{"compound": "K4H2ClBr", "space_group": "P2/m", "system": "pressure: 6 GPa", "method": "DFT (r2SCAN)", "lattice constant a [Å]": 6.896, "lattice constant b [Å]": 3.985, "lattice constant c [Å]": 6.872, "density [g/cm³]": 2.555, "mean distance to the nearest neighbour [Å]": 2.722, "shortest distance from K to its first shell of neighbours [Å]": 2.622}